gas-phase ion-pair dissociation e⁻ + SeO2Cl → SeO2⁺ + Cl⁻ + e⁻
functional: CCSD(T)//ωB97X-D3(BJ)
remark: not checked against measurements
thermochemical threshold energy at 0 K: 8.66 eV